DFT results

Task: estimate the ωB97M(2)//PBE0-D3(BJ) result for the gas-phase reaction SeH(iPr) → SeH + iPr.
Answer: bond dissociation enthalpy at 298 K 263.2 kJ/mol

Q: What does ωB97M(2)//PBE0-D3(BJ) give for the gas-phase reaction Ti(MeCp)(NMe2)3 → Ti(MeCp)(NMe2)2 + NMe2 (remark: not checked against measurements)?
A: The bond dissociation enthalpy at 298 K is 292.9 kJ/mol.

Task: estimate the ωB97M(2)//PBE0-D3(BJ) result for the gas-phase reaction Zn(acac)2 → Zn(acac) + acac (acac: acetylacetonato) (remark: not checked against measurements).
Answer: bond dissociation enthalpy at 298 K 420.2 kJ/mol

Task: estimate the PBE0-D3(BJ) result for the gas-phase reaction AsI → As + I.
Answer: bond dissociation enthalpy at 298 K 212.1 kJ/mol and reaction entropy at 298 K and 1 bar 89 J/(mol K)